Formula; Case; Method; Remark; Ru 3d5/2 core-level binding energy relative to EF (calibrated against one experimental peak) [eV]; Ru 3d5/2 BE shift from the substrate signal [eV]; Initial-state contribution to the Ru 3d5/2 core-level shift relative to the substrate peak [eV]; Ru 3d5/2 core-level shift from the substrate line (final-state part only) [eV]
bare (0001)-oriented ruthenium surface; "surface Ru atom (bonded to 9 Ru, and to C of the adsorbate; level with the adsorbate-free surface's top heavy atom; one of 2 alike) beside intact adsorbed Mo(C6H6)2, coverage = 0.99/nm2"; r²SCAN ΔSCF on r²SCAN+rVV10 geometries; "its lab check passed, but had no case like this; partly dissociated, with a bond stretched by over 18%; at best metastable, as a reacted form is lower"; 279.68; -0.32; -0.24; -0.08